Calculated properties

formula, space group, case, functional, remark, highest zone-center phonon [cm-1]
α-zirconium, -, under uniaxial strain of +1% in the [11-20] direction, PET-OMat-S (machine-learned potential), without LO-TO splitting, 138
PdNi2, Immm, -, GGA-PBEsol, without LO-TO splitting, 241
orthorhombic calcium bromide, -, (100)-plane biaxial strain: +2.4%, PBE+D3(BJ), without LO-TO splitting, 202
Cd2SbTaAs4, Pmm2, -, r²SCAN, without LO-TO splitting, 271